Crystal	Case	Functional	Remark	Result
a free-standing (100) film of 5 cation layers cut from cubic (fluorite, Fm-3m) CeO2	bare	r2SCAN+rVV10	not checked against measurements	mean bond length in cation layer 1 (counted from the surface, mean of both faces) 2.244 Å; mean bond length in cation layer 2 (counted from the surface, mean of both faces) 2.333 Å; mean bond length in cation layer 3 (counted from the surface, mean of both faces) 2.342 Å
TiN(111) with a complete O monolayer at the would-be N positions and 1/3 ML of H bound to O	C atom (in C6H19N2Si, which has no bond to the surface; bonded to 3 H and Si; C-Si 1.87 Å) of reacted SiMe2(NMe2)2 (turned into C6H19N2Si (with H from the slab, with no bond to the surface)), adsorption density 1.08 nm⁻²	r2SCAN ΔSCF on r2SCAN+rVV10 geometries	its lab check passed, but had no case like this; an idealized termination; other products may be lower; a charge-transfer final state, so the main line may lie higher	core-level C 1s binding energy (from the Fermi level, calibrated to one measured line) 286.38 eV